Calculated properties

compound, symmetry, functional, result
ordered IrGe₀.₅Si₀.₅, No. 31, DFT (PBEsol), distance from germanium to the furthest atom in its first coordination sphere 2.808 Å
PtWTe₄, No. 8, rev-vdW-DF2, V/N 26 Å^3/atom